First-principles data

crystal  system  method  remark  result
free-standing (111) slab of polar orthorhombic (Pca21) HfO$_2$ with 5 cation layers  polar axis c, with 1 × (NH2⁻ added on the positive face and H⁺ added on the negative face) per 45 Å² cell  r2SCAN+rVV10  the same calculation in HSE06 missed its lab check; sensitive to the arrangement of H; the k-mesh can miss a band edge  bulk-referenced IP on the positive side of the polarization 6.67 eV; ionization energy from the bulk VBM at the negative polar surface 6.52 eV
a free-standing (101) film of 8 cation layers cut from polar orthorhombic (Pca21) Hf0.5Zr0.5O2  polar axis c, Hf and Zr in alternate planes, with 2 × (OH⁻ added on the positive face and H⁺ added on the negative face) per 37 Å² cell  r2SCAN+rVV10  not checked against measurements; it may have no barrier to the lower form; sensitive to the arrangement of H; only metastable; the k-mesh can miss a band edge  ionisation energy of the positively polarised face 5.81 eV; ionization potential (IP) of the negative polar face 5.25 eV; electron affinity of the positive polar surface 2.07 eV; electron affinity of the negative polar surface 1.51 eV; computed band gap (counting any surface states) 3.74 eV
free-standing (010) slab of polar orthorhombic (Pca21) ZrO$_2$ with 8 cation layers  polar axis c, bare  r2SCAN+rVV10  the same calculation in HSE06 missed its lab check; the k-mesh can miss a band edge  IP (bulk VBM, average of both sides) 7.60 eV